DFT results

gaseous SiH2FCl (name: chlorofluorosilane) was studied in ωB97M-V//ωB97X-D3(BJ) (remark: the ion is at best metastable), where its adiabatic electron affinity equals -0.21 eV.